r²SCAN+rVV10 predicts that CoCp(CO)2 adsorbed on aminated monoclinic HfO2(001), with 3.8 bridging NH2 and 3.8 bridging OH per nm² (coverage 0.95 per nm², intact) (remark: the surface is metastable, as it has a lower form; at best metastable, as a reacted form is lower in r2SCAN+rVV10) has a minimum O-Hf distance between adsorbate O and surface Hf of 2.75 angstrom, a maximum adsorption-induced Co–C bond length change of 0.047 angstrom and a largest change in C-C bond length on adsorption of -0.035 angstrom.